According to r2SCAN+rVV10, Ti5CuSb2 in I4/mcm has a formation enthalpy of -0.46 eV per atom.
At the r2SCAN, of the electrons alone, at long wavelengths level, Hg<sub>2</sub>Nb<sub>2</sub>O<sub>7</sub> pyrochlore shows an optical refractive index of 2.628 and a refractive index anisotropy (Δn) of 0.000.
At the r²SCAN level, TiP2OS6 in Fdd2 shows a formation enthalpy of -0.90 eV per atom.
At the r²SCAN level, orthorhombic LuRuB<sub>2</sub> in #62 shows a net transport spin polarization along the majority-spin direction of 0.0 %, an ω<sub>p</sub>,min over all directions of 2.00 eV, a maximum directional plasma frequency ω<sub>p</sub>,max of 2.21 eV, a resistivity × mean free path (ρλ) of 22.3 10⁻¹⁶ Ω m², a minimum ρλ over the transport axes of 20.2 10⁻¹⁶ Ω m² and a ρλ along the worst axis of 24.0 10⁻¹⁶ Ω m².
At the r2SCAN+rVV10 level, monoclinic CsAg<sub>3</sub>S<sub>2</sub> in #12 shows an electron band mass of 0.29 m_e.
According to r2SCAN+rVV10, KNa5Te3 in I-4m2 has an E<sub>b</sub> (lowest exciton, electronic + ionic screening) of 0.1138 eV, a phonon-screened radius of the lowest exciton of 10.9 angstrom, a 90th-percentile phonon energy weighted by contribution to ionic screening of 23 meV, a relative weakening of the lowest-lying exciton's binding by ionic polarisation of 39 % and a binding energy of the direct exciton normalized to the energy of the highest-lying polar phonon modes of 4.96.
According to r²SCAN, rhombohedral Pb<sub>2</sub>Ta<sub>3</sub>S<sub>6</sub> in #160 has an rms Fermi velocity of 5.52 10⁵ m/s and a r2SCAN Drude plasma frequency averaged in the layer plane of 5.04 eV.
At the anisotropic Eliashberg theory in r2SCAN level, tetragonal ScZr in #123 shows a Tc within anisotropic Migdal-Eliashberg theory at the r2SCAN level of 5.6 K.